Crystal  Space group  Case  Theory  Remark  Result
intermetallic ZrMnZn$_{3}$Hg  R3m  +2.4% uniaxial strain along [0001]  DFT (PBEsol)  -  calculated E$_{gap}$ 0.0 eV
In5Ga3Sb8  C2/m  -  DFT (PBEsol)  -  formation energy 0.0 eV per atom
iron nickel silicide (FeNiSi)  P6$_{3}$/mmc  -  PET-OMat-S (machine-learned potential)  -  bulk modulus B 184 GPa
Sn$_{4}$HfS$_{4}$Se$_{6}$  P3m1  -  PET-OMat-S+D3(BJ) (machine-learned potential)  -  formation energy -0.6 eV per atom
intermetallic Cu$_{5}$Zn$_{4}$Ga  P4/mmm  on the lattice of Cu5Zn4Sn  BEEF-vdW  -  density of states N(E) averaged over approximately E$_{F}$ ± 0.2 eV 0.258 states/eV per atom
manganese chromium telluride (Mn$_{2}$CrTe$_{6}$)  C2/m  -  PBEsol+DMFT  -  largest persistent d-electron local moment in the paramagnet 3.154 μB; highest instantaneous on-site magnetic moment of the d electrons 3.404 μB
CaS2  C2/c  -  DFT (PBEsol)  doubtful  electron effective mass m* 0.25 m₀
Mg2TiSiN4  Pmc21  -  DFT (PBEsol)  -  V/N 11 Å³/atom
Mg2TiPb  P4/mmm  on the lattice of Mg2TiHg  DFT (r2SCAN)  -  calculated E$_{gap}$ 0.0 eV
TaNbSi$_{3}$C$_{5}$  P3m1  +2% uniaxial strain along [1-100], other dimensions held  DFT (PBEsol)  -  density of states N(E) averaged over approximately E$_{F}$ ± 0.2 eV 0.333 states/eV per atom; energy relative to the unstrained structure 5.639 meV atom⁻¹; uniaxial stress (tension positive) 7.728 GPa
Cs$_{2}$PbCl$_{5}$Br  I4mm  -  hybrid DFT (HSE06)  doubtful  direction-averaged hole mass m$_{h}$ (harmonic mean) 1.679 m₀
HZn2PO5  P-1  -  DFT (r2SCAN)  -  electron effective mass m* 0.42 m₀